intermetallic CaNi5In7 [No. 44]; r2SCAN; Ca 3d projected DOS at the Fermi level (states/eV per Ca atom) 0.43; Ni 3d projected DOS at the Fermi level (states/eV per Ni atom) 0.82; In 5s projected DOS at the Fermi level (states/eV per In atom) 0.058; In 5p projected DOS at the Fermi level (states/eV per In atom) 0.34
intermetallic CaPd6Au6 [No. 71]; r2SCAN; Ca 3d projected DOS at the Fermi level (states/eV per Ca atom) 0.12; Pd 4d projected DOS at the Fermi level (states/eV per Pd atom) 0.62; Au 5d projected DOS at the Fermi level (states/eV per Au atom) 0.12